Simulation summary

## MgPbO3 (R3c)
PBE results
remark: doubtful
hole effective mass mh* harmonically averaged over directions: 1.974 m0

## Ti3VSi4 (Pm, #6), at 15 GPa
PBEsol results
cell length a: 4.804 Å
unit-cell parameter b: 3.534 Å
c-axis lattice parameter: 6.131 Å
volumetric mass density: 4.896 g/cm³
nearest-neighbor distance averaged over all atoms: 2.390 Å
smallest first-neighbour distance of titanium: 2.440 Å

## RbH (Fm-3m), on the lattice of CsH
PBEsol results
Poisson's ratio νH in the Hill approximation: 0.113
polycrystalline longitudinal sound velocity: 2.515 km s⁻¹
polycrystalline transverse sound velocity: 1.661 km s⁻¹
Debye temperature derived from elastic moduli: 173.0 K

## Co2Al (P-3m1)
r²SCAN+rVV10 results
remark: doubtful: it includes the strain energy of another functional's geometry
formation energy from the elements: -0.34 eV per atom

## WO3 (P4/nmm)
revPBE results
theoretical direct band gap: 0.699 eV
measured: WO3 (P21/c): smallest direct gap 3.5 eV (direct optical gap, photoelectrochemical)

## MnFeCo2Ni4 (C2/m, #12), -2.4% uniaxial strain along [001]
PBEsol results
theoretical energy gap: 0.00 eV

## antifluorite Mg2Ge
GW (G₀W₀@PBE) results
theoretical direct band gap: 1.594 eV
measured: smallest direct gap 1.64 eV (antifluorite, E0 transition at k = 0, tentative assignment, electroreflectance)

## PdAu (R-3m, #166), +1.5% biaxial strain in the (10-10) plane
PET-MAD-S 1.6 (machine-learned potential) results
V/N: 16.5 Å³ per atom